wurtzite AlN (P63mc), Si on Al's site next to Y on Al's site, charge 0, spin 1/2, about C1 symmetry, nucleus: Al with 4 N at 1.88 to 1.90 Å, 5.28 Å from the atom with the most spin | HSE06 hybrid DFT (remark: the isotropic part lacks core polarization) | isotropic hyperfine parameter a for ²⁷Al: 25.9 MHz | b(²⁷Al) = (A_∥ − A_iso)/2: 1.01 MHz
α-alumina (No. 167), complex formed by Ga incorporated on the Al sublattice and N incorporated on the O sublattice, charge +2, spin 1/2, about C1 symmetry, nucleus: Al with 6 O at 1.84 to 2.04 Å, 2.88 Å from the atom with the most spin | PBEsol on HSE06 geometries (remark: the isotropic part lacks core polarization) | isotropic hyperfine parameter a for ²⁷Al: 16.9 MHz | b(²⁷Al) = (A_∥ − A_iso)/2: 2.23 MHz